Calculated properties

r²SCAN predicts that ordered Mg₀.₅Hg₀.₅S (Pna2₁) (300 K) has a lattice contribution to the thermal conductivity of 0.98 W m-1 K-1, a phonon thermal conductivity of the isotopically pure crystal of 0.99 W m-1 K-1, a lattice thermal conductivity at a grain size of 100 nm of 0.75 W m-1 K-1, a thermal diffusivity α (lattice only) of 0.63 mm²/s, an isochoric volumetric heat capacity of 1.55 MJ/(m³ K) and a C_v-weighted anharmonic phonon linewidth as % of frequency of 3.8.
r²SCAN gives Li₃Sr₂C₆O₆N₆F (P6₃/m) (600 K) an a-axis lattice thermal conductivity of 1.4 W m-1 K-1, a b-direction phonon thermal conductivity k_ph of 1.4 W m-1 K-1 and a lattice thermal conductivity along the c axis of 1.2 W m-1 K-1.
r2SCAN+U gives Bi₂ZnMnO₆ (R3) (300 K) an a-axis lattice thermal conductivity of 2.8 W m-1 K-1, a b-direction phonon thermal conductivity k_ph of 2.8 W m-1 K-1 and a lattice thermal conductivity along the c axis of 3.0 W m-1 K-1.
r²SCAN predicts that Hf₂(CN₂)N₂ (P-3m1) (300 K) has a lattice contribution to the thermal conductivity of 3.5 W m-1 K-1, a phonon thermal conductivity of the isotopically pure crystal of 3.5 W m-1 K-1, a lattice thermal conductivity at a grain size of 100 nm of 2.9 W m-1 K-1, a thermal diffusivity α (lattice only) of 1.5 mm²/s, an isochoric volumetric heat capacity of 2.30 MJ/(m³ K) and a C_v-weighted anharmonic phonon linewidth as % of frequency of 3.7.
r2SCAN+rVV10 gives LaPS4 (I41/acd) (at 600 K) a lattice contribution to the thermal conductivity of 1.2 W m-1 K-1, a phonon thermal conductivity of the isotopically pure crystal of 1.2 W m-1 K-1, a lattice thermal conductivity at a grain size of 100 nm of 0.89 W m-1 K-1, a thermal diffusivity α (lattice only) of 0.76 mm²/s, an isochoric volumetric heat capacity of 1.61 MJ/(m³ K) and a C_v-weighted anharmonic phonon linewidth as % of frequency of 4.2.
r²SCAN predicts that orthorhombic barium orthosilicate (300 K) has a lattice contribution to the thermal conductivity of 1.1 W m-1 K-1, a phonon thermal conductivity of the isotopically pure crystal of 1.1 W m-1 K-1, a lattice thermal conductivity at a grain size of 100 nm of 0.99 W m-1 K-1, a thermal diffusivity α (lattice only) of 0.57 mm²/s, an isochoric volumetric heat capacity of 1.99 MJ/(m³ K) and a C_v-weighted anharmonic phonon linewidth as % of frequency of 5.0.
r²SCAN predicts that AgCrTeO₆ (Cc) (300 K) has a lattice contribution to the thermal conductivity of 5.9 W m-1 K-1, a phonon thermal conductivity of the isotopically pure crystal of 6.0 W m-1 K-1, a lattice thermal conductivity at a grain size of 100 nm of 4.2 W m-1 K-1, a thermal diffusivity α (lattice only) of 2.3 mm²/s, an isochoric volumetric heat capacity of 2.58 MJ/(m³ K) and a C_v-weighted anharmonic phonon linewidth as % of frequency of 1.5.
r²SCAN predicts that YAlO₂S (P4mm) (600 K) has an a-axis lattice thermal conductivity of 12 W m-1 K-1, a b-direction phonon thermal conductivity k_ph of 12 W m-1 K-1 and a lattice thermal conductivity along the c axis of 8.3 W m-1 K-1.
r²SCAN gives zinc-blende gallium phosphide (F-43m) (600 K) a lattice contribution to the thermal conductivity of 42 W m-1 K-1, a phonon thermal conductivity of the isotopically pure crystal of 44 W m-1 K-1, a lattice thermal conductivity at a grain size of 100 nm of 15 W m-1 K-1, a thermal diffusivity α (lattice only) of 21 mm²/s, an isochoric volumetric heat capacity of 1.97 MJ/(m³ K) and a C_v-weighted anharmonic phonon linewidth as % of frequency of 1.4.
r²SCAN predicts that alpha-TeO2 (P41212) (at 600 K) has an a-axis lattice thermal conductivity of 1.8 W m-1 K-1, a b-direction phonon thermal conductivity k_ph of 1.8 W m-1 K-1 and a lattice thermal conductivity along the c axis of 1.9 W m-1 K-1.
r²SCAN predicts that orthorhombic ruthenium ditelluride (300 K) has a lattice contribution to the thermal conductivity of 23 W m-1 K-1, a phonon thermal conductivity of the isotopically pure crystal of 27 W m-1 K-1, a lattice thermal conductivity at a grain size of 100 nm of 13 W m-1 K-1, a thermal diffusivity α (lattice only) of 14 mm²/s, an isochoric volumetric heat capacity of 1.69 MJ/(m³ K) and a C_v-weighted anharmonic phonon linewidth as % of frequency of 0.20.
r²SCAN gives FePt₃O₈ (P6₃mc) (300 K) an a-axis lattice thermal conductivity of 24 W m-1 K-1, a b-direction phonon thermal conductivity k_ph of 24 W m-1 K-1 and a lattice thermal conductivity along the c axis of 9.2 W m-1 K-1.
r²SCAN gives YBiO4 (C2/c) (at 600 K) a lattice contribution to the thermal conductivity of 2.2 W m-1 K-1, a phonon thermal conductivity of the isotopically pure crystal of 2.2 W m-1 K-1, a lattice thermal conductivity at a grain size of 100 nm of 1.9 W m-1 K-1, a thermal diffusivity α (lattice only) of 0.76 mm²/s, an isochoric volumetric heat capacity of 2.95 MJ/(m³ K) and a C_v-weighted anharmonic phonon linewidth as % of frequency of 5.7.
r2SCAN+rVV10 predicts that bismuth selenoiodide (BiSeI) (Pnma) (600 K) has a lattice contribution to the thermal conductivity of 0.50 W m-1 K-1, a phonon thermal conductivity of the isotopically pure crystal of 0.50 W m-1 K-1, a lattice thermal conductivity at a grain size of 100 nm of 0.45 W m-1 K-1, a thermal diffusivity α (lattice only) of 0.40 mm²/s, an isochoric volumetric heat capacity of 1.25 MJ/(m³ K) and a C_v-weighted anharmonic phonon linewidth as % of frequency of 5.8.
r²SCAN gives Al2(Se2O5)(SeO3)2 (Pc) (at 600 K) an a-axis lattice thermal conductivity of 2.1 W m-1 K-1, a b-direction phonon thermal conductivity k_ph of 1.8 W m-1 K-1 and a lattice thermal conductivity along the c axis of 2.2 W m-1 K-1.
r2SCAN+U predicts that Mg₂FePtO₆ (R3) (300 K) has a lattice contribution to the thermal conductivity of 9.2 W m-1 K-1, a phonon thermal conductivity of the isotopically pure crystal of 9.2 W m-1 K-1, a lattice thermal conductivity at a grain size of 100 nm of 5.3 W m-1 K-1, a thermal diffusivity α (lattice only) of 3.1 mm²/s, an isochoric volumetric heat capacity of 3.00 MJ/(m³ K) and a C_v-weighted anharmonic phonon linewidth as % of frequency of 1.6.
r²SCAN predicts that Ca3WO6 (R-3) (at 600 K) has an a-axis lattice thermal conductivity of 3.5 W m-1 K-1, a b-direction phonon thermal conductivity k_ph of 3.5 W m-1 K-1 and a lattice thermal conductivity along the c axis of 3.2 W m-1 K-1.
r²SCAN gives BaVO₂(PO₄) (P2₁/c) (600 K) a lattice contribution to the thermal conductivity of 1.1 W m-1 K-1, a phonon thermal conductivity of the isotopically pure crystal of 1.2 W m-1 K-1, a lattice thermal conductivity at a grain size of 100 nm of 1.1 W m-1 K-1, a thermal diffusivity α (lattice only) of 0.43 mm²/s, an isochoric volumetric heat capacity of 2.65 MJ/(m³ K) and a C_v-weighted anharmonic phonon linewidth as % of frequency of 5.6.
r2SCAN+rVV10 gives LaMg₃As₃ (R-3) (600 K) a lattice contribution to the thermal conductivity of 2.1 W m-1 K-1, a phonon thermal conductivity of the isotopically pure crystal of 2.1 W m-1 K-1, a lattice thermal conductivity at a grain size of 100 nm of 1.5 W m-1 K-1, a thermal diffusivity α (lattice only) of 1.3 mm²/s, an isochoric volumetric heat capacity of 1.59 MJ/(m³ K) and a C_v-weighted anharmonic phonon linewidth as % of frequency of 2.6.
r2SCAN+U gives strontium cobalt vanadate (SrCo₂V₂O₈) (I4₁cd) (600 K) a lattice contribution to the thermal conductivity of 1.3 W m-1 K-1, a phonon thermal conductivity of the isotopically pure crystal of 1.3 W m-1 K-1, a lattice thermal conductivity at a grain size of 100 nm of 1.2 W m-1 K-1, a thermal diffusivity α (lattice only) of 0.41 mm²/s, an isochoric volumetric heat capacity of 3.11 MJ/(m³ K) and a C_v-weighted anharmonic phonon linewidth as % of frequency of 6.8.
r2SCAN+rVV10 predicts that SrLaAgTe₂Se (Cmcm) (300 K) has a lattice contribution to the thermal conductivity of 1.3 W m-1 K-1, a phonon thermal conductivity of the isotopically pure crystal of 1.4 W m-1 K-1, a lattice thermal conductivity at a grain size of 100 nm of 1.0 W m-1 K-1, a thermal diffusivity α (lattice only) of 1.0 mm²/s, an isochoric volumetric heat capacity of 1.33 MJ/(m³ K) and a C_v-weighted anharmonic phonon linewidth as % of frequency of 2.5.
r²SCAN predicts that Zn₃P₂S₈ (P-4n2) (600 K) has a lattice contribution to the thermal conductivity of 2.1 W m-1 K-1, a phonon thermal conductivity of the isotopically pure crystal of 2.1 W m-1 K-1, a lattice thermal conductivity at a grain size of 100 nm of 1.5 W m-1 K-1, a thermal diffusivity α (lattice only) of 1.2 mm²/s, an isochoric volumetric heat capacity of 1.85 MJ/(m³ K) and a C_v-weighted anharmonic phonon linewidth as % of frequency of 4.4.
r²SCAN gives zircon-type ZrSiO₄ (600 K) a lattice contribution to the thermal conductivity of 10 W m-1 K-1, a phonon thermal conductivity of the isotopically pure crystal of 10 W m-1 K-1, a lattice thermal conductivity at a grain size of 100 nm of 7.7 W m-1 K-1, a thermal diffusivity α (lattice only) of 3.1 mm²/s, an isochoric volumetric heat capacity of 3.32 MJ/(m³ K) and a C_v-weighted anharmonic phonon linewidth as % of frequency of 1.9.
r2SCAN+rVV10 predicts that Sr3Al2P4 (Pnnm) (at 600 K) has an a-axis lattice thermal conductivity of 1.6 W m-1 K-1, a b-direction phonon thermal conductivity k_ph of 1.6 W m-1 K-1 and a lattice thermal conductivity along the c axis of 3.5 W m-1 K-1.
r²SCAN predicts that AlTaO4 (Pnc2) (at 600 K) has an a-axis lattice thermal conductivity of 4.5 W m-1 K-1, a b-direction phonon thermal conductivity k_ph of 4.2 W m-1 K-1 and a lattice thermal conductivity along the c axis of 3.2 W m-1 K-1.
r²SCAN predicts that grossite (calcium dialuminate) (300 K) has a lattice contribution to the thermal conductivity of 9.7 W m-1 K-1, a phonon thermal conductivity of the isotopically pure crystal of 9.7 W m-1 K-1, a lattice thermal conductivity at a grain size of 100 nm of 6.4 W m-1 K-1, a thermal diffusivity α (lattice only) of 4.3 mm²/s, an isochoric volumetric heat capacity of 2.22 MJ/(m³ K) and a C_v-weighted anharmonic phonon linewidth as % of frequency of 1.2.
r2SCAN+U gives MgNiPt2O6 (Cmmm) (at 300 K) a lattice contribution to the thermal conductivity of 31 W m-1 K-1, a phonon thermal conductivity of the isotopically pure crystal of 32 W m-1 K-1, a lattice thermal conductivity at a grain size of 100 nm of 14 W m-1 K-1, a thermal diffusivity α (lattice only) of 11 mm²/s, an isochoric volumetric heat capacity of 2.78 MJ/(m³ K) and a C_v-weighted anharmonic phonon linewidth as % of frequency of 1.3.
r²SCAN predicts that ordered In₀.₅Al₀.₅P (I-42d) (600 K) has an a-axis lattice thermal conductivity of 12 W m-1 K-1, a b-direction phonon thermal conductivity k_ph of 12 W m-1 K-1 and a lattice thermal conductivity along the c axis of 12 W m-1 K-1.
r²SCAN predicts that scheelite-type praseodymium arsenate (300 K) has a lattice contribution to the thermal conductivity of 8.3 W m-1 K-1, a phonon thermal conductivity of the isotopically pure crystal of 8.3 W m-1 K-1, a lattice thermal conductivity at a grain size of 100 nm of 5.4 W m-1 K-1, a thermal diffusivity α (lattice only) of 3.5 mm²/s, an isochoric volumetric heat capacity of 2.37 MJ/(m³ K) and a C_v-weighted anharmonic phonon linewidth as % of frequency of 1.2.
r²SCAN gives Y₃O₄Cl (Cmcm) (600 K) a lattice contribution to the thermal conductivity of 2.4 W m-1 K-1, a phonon thermal conductivity of the isotopically pure crystal of 2.4 W m-1 K-1, a lattice thermal conductivity at a grain size of 100 nm of 2.1 W m-1 K-1, a thermal diffusivity α (lattice only) of 1.0 mm²/s, an isochoric volumetric heat capacity of 2.31 MJ/(m³ K) and a C_v-weighted anharmonic phonon linewidth as % of frequency of 5.9.
r2SCAN+rVV10 predicts that Na₈SnSb₄ (Fd-3m) (300 K) has a lattice contribution to the thermal conductivity of 0.95 W m-1 K-1, a phonon thermal conductivity of the isotopically pure crystal of 0.95 W m-1 K-1, a lattice thermal conductivity at a grain size of 100 nm of 0.72 W m-1 K-1, a thermal diffusivity α (lattice only) of 0.73 mm²/s, an isochoric volumetric heat capacity of 1.31 MJ/(m³ K) and a C_v-weighted anharmonic phonon linewidth as % of frequency of 3.5.
r²SCAN predicts that AgCrSnSe₂S₂ (Imm2) (300 K) has a lattice contribution to the thermal conductivity of 2.5 W m-1 K-1, a phonon thermal conductivity of the isotopically pure crystal of 2.5 W m-1 K-1, a lattice thermal conductivity at a grain size of 100 nm of 1.5 W m-1 K-1, a thermal diffusivity α (lattice only) of 1.5 mm²/s, an isochoric volumetric heat capacity of 1.73 MJ/(m³ K) and a C_v-weighted anharmonic phonon linewidth as % of frequency of 1.9.